Crystal; Space group; Method; Mean imaginary part of the interband dielectric function from 800 to 2500 nm
YNiRuB₂; I4̄m2; r2SCAN; 26